DFT results

At the optB86b-vdW on r2SCAN geometries level, dissolved Sc in CuAl2 in I4/mcm (rich limits set by the pure elements or spontaneous vacancies, ignoring other compounds) (remark: the same calculation in r2SCAN missed its lab check; this route is in doubt) shows an activation energy for Al-vacancy-mediated diffusion at equilibrium under Cu-rich conditions, referenced to the most stable site of 1.66 eV and an Al-rich equilibrium activation enthalpy of diffusion via V_Al, with its most stable site as the zero of energy of 1.90 eV.